compound; space group; system; theory; remark; result
InGaN2; Cm; +1% uniaxial strain along [001]; SevenNet-l3i5 (machine-learned potential); -; "energy relative to the unstrained cell 0.712 meV/atom; uniaxial stress, positive in tension 1.661 GPa"
Ca2SrP2O8; R-3m; -; revTPSS; doubtful: it includes the strain energy of another functional's geometry; formation energy -2.90 eV/atom